At the PBEsol level, gold replacing ruthenium (next to 3 Cu, 3 Mo and 6 Ru) in Cu2MoRu3 in P-6m2, #187 (8.33% Au-doped) shows a near-Fermi-level density of states (DOS, window half-width ≈ 0.4 eV) of 0.988 states/eV per atom.
At the LDA level, AlGaPt in F-43m, #216 (remark: doubtful) shows a near-Fermi-level density of states (DOS, window half-width ≈ 0.4 eV) of 0.335 states/eV per atom.
According to PBEsol, SrZrB4C4 in P4/m has a near-Fermi-level density of states (DOS, window half-width ≈ 0.4 eV) of 0.115 states/eV per atom.
At the PBE level, FeSe in P63/mmc shows a near-Fermi-level density of states (DOS, window half-width ≈ 0.4 eV) of 1.136 states/eV per atom, a spin polarisation near the Fermi level of -44.33 % and a largest single-site spin moment (m_max) of 2.309 Bohr magnetons.
At the PBE level, sulfur replacing selenium in CuSe2 in Pa-3, #205 (12.5% S-doped) shows a near-Fermi-level density of states (DOS, window half-width ≈ 0.4 eV) of 0.579 states/eV per atom.
At the rVV10 level, MgRuSn4 in I4/mcm shows a near-Fermi-level density of states (DOS, window half-width ≈ 0.4 eV) of 0.239 states/eV per atom.
According to LDA, a neutral nickel interstitial in Ga16Ni7Ti6 in Fm-3m, #225 (cell size N_atoms = 29) has a near-Fermi-level density of states (DOS, window half-width ≈ 0.4 eV) of 0.459 states/eV per atom.
According to PBEsol, GaIn3N2Sb2 in Pm, #6 has a near-Fermi-level density of states (DOS, window half-width ≈ 0.4 eV) of 0.173 states/eV per atom and an E_mix (ref. In3GaN4 and In3GaSb4, both Pm) of 182.5 meV atom⁻¹.
At the PBE level, Ni substituting for Co in Ir3Co3Al2 in P-6m2 (11.1% Ni) shows a near-Fermi-level density of states (DOS, window half-width ≈ 0.4 eV) of 1.232 states/eV per atom, a spin polarisation near the Fermi level of -30.06 %, a net spin magnetization integrated over the cell of 9.423 Bohr magnetons and a largest single-site spin moment (m_max) of 1.065 Bohr magnetons.
According to LDA, silver replacing nickel in NiTi in P2_1/m, #11 (biaxial ε∥ = -1.5% on (010), 12.5% Ag) has a near-Fermi-level density of states (DOS, window half-width ≈ 0.4 eV) of 1.017 states/eV per atom.
At the PBEsol level, MoN in P63/mmc shows a near-Fermi-level density of states (DOS, window half-width ≈ 0.4 eV) of 0.423 states/eV per atom.
According to r2SCAN, a neutral hafnium vacancy defect (6-fold site) in Ge2Hf3 in P4/mbm, #127 (cell size N_atoms = 30) has a near-Fermi-level density of states (DOS, window half-width ≈ 0.4 eV) of 0.585 states/eV per atom.
According to PBEsol, B2 AlNi in Pm-3m, #221 has a near-Fermi-level density of states (DOS, window half-width ≈ 0.4 eV) of 0.440 states/eV per atom.
At the optB88-vdW level, neutral antisite arsenic on the gallium sublattice (next to 3 As and 1 Sb) in AsGa3Sb2 in P3m1, #156 (cell size N_atoms = 24) shows a near-Fermi-level density of states (DOS, window half-width ≈ 0.4 eV) of 0.095 states/eV per atom.
At the PBEsol level, a neutral titanium vacancy defect in Ga4Ti2Zr in I4/mmm, #139 (cell size N_atoms = 28) shows a near-Fermi-level density of states (DOS, window half-width ≈ 0.4 eV) of 0.682 states/eV per atom.
According to r2SCAN, niobium replacing tantalum in S3SeTaW in P3m1, #156 (25% Nb-doped) has a near-Fermi-level density of states (DOS, window half-width ≈ 0.4 eV) of 0.334 states/eV per atom.
According to GFN1-xTB (tight binding), CSi4 in C2/m, #12 has a near-Fermi-level density of states (DOS, window half-width ≈ 0.4 eV) of 0.091 states/eV per atom.
At the r2SCAN level, a neutral S vacancy (site 7 of 7) in NbW3S7Se in P3m1 (36-atom cell) (remark: doubtful: the average over energy may be far from the value at the Fermi level itself, and can even change the other way) shows a near-Fermi-level density of states (DOS, window half-width ≈ 0.4 eV) of 0.172 states/eV per atom.
At the PBEsol level, As3GaTi2 in P-6m2, #187 shows a near-Fermi-level density of states (DOS, window half-width ≈ 0.4 eV) of 0.604 states/eV per atom.
At the AM05 level, silicon replacing nitrogen in AlGaNP in Pmm2, #25 (25% Si-doped) (remark: doubtful: the average over energy may be far from the value at the Fermi level itself, and can even change the other way) shows a near-Fermi-level density of states (DOS, window half-width ≈ 0.4 eV) of 0.172 states/eV per atom.
According to TPSS, Hf2SeTe3 in P3m1, #156 has a near-Fermi-level density of states (DOS, window half-width ≈ 0.4 eV) of 0.419 states/eV per atom.
According to PBEsol, C2NTi3 in Immm, #71 has a near-Fermi-level density of states (DOS, window half-width ≈ 0.4 eV) of 0.254 states/eV per atom, a Drude ħω_p (rms average over x, y and z) of 5.343 eV, a ρ × λ (directional average) of 10.99 10⁻¹⁶ Ω m² and an E_mix (ref. TiN and TiC, both Fm-3m) of -34.66 meV atom⁻¹.
According to optB88-vdW, Mo3S4Te4W in Pm, #6 (remark: doubtful: the average over energy may be far from the value at the Fermi level itself, and can even change the other way) has a near-Fermi-level density of states (DOS, window half-width ≈ 0.4 eV) of 0.359 states/eV per atom.
At the PBE level, Ta in Im-3m, #229 shows a near-Fermi-level density of states (DOS, window half-width ≈ 0.4 eV) of 1.298 states/eV per atom.
According to PBE, BCa2Si3 in R32, #155 has a near-Fermi-level density of states (DOS, window half-width ≈ 0.4 eV) of 0.281 states/eV per atom.
According to LAK, a neutral aluminum vacancy defect (next to 9 Al and 5 Ru) in Al3Ru2 in I4/mmm, #139 (cell size N_atoms = 25) has a near-Fermi-level density of states (DOS, window half-width ≈ 0.4 eV) of 0.399 states/eV per atom.
At the GFN1-xTB (tight binding) level, NbW3S8 in P-6m2 shows a near-Fermi-level density of states (DOS, window half-width ≈ 0.4 eV) of 0.258 states/eV per atom.
According to PBEsol, Fe substituting for Al in A15 Nb3Al in Pm-3n (1 in 8) has a near-Fermi-level density of states (DOS, window half-width ≈ 0.4 eV) of 1.149 states/eV per atom.
At the PBE+D4 level, barium replacing potassium (site 2 of 2) in KO3 in I4/mcm, #140 (site fraction 1/8) (remark: doubtful) shows a near-Fermi-level density of states (DOS, window half-width ≈ 0.4 eV) of 0.650 states/eV per atom.
According to PW91, manganese replacing titanium in H4NbTi in R-3m, #166 (site fraction 1/4) has a near-Fermi-level density of states (DOS, window half-width ≈ 0.4 eV) of 0.349 states/eV per atom, a spin polarisation near the Fermi level of -17.13 %, a net spin magnetization integrated over the cell of 1.091 Bohr magnetons and a largest single-site spin moment (m_max) of 1.453 Bohr magnetons.
At the LDA level, IrMoO5 in Pm, #6 shows a near-Fermi-level density of states (DOS, window half-width ≈ 0.4 eV) of 0.304 states/eV per atom.
According to PBE, neutral antisite cobalt on the aluminum sublattice (next to 6 Co and 2 Ni) in Al3Co2Ni in P-3m1, #164 (cell size N_atoms = 36) has a near-Fermi-level density of states (DOS, window half-width ≈ 0.4 eV) of 0.605 states/eV per atom, a spin polarisation near the Fermi level of -6.99 % and a largest single-site spin moment (m_max) of 1.607 Bohr magnetons.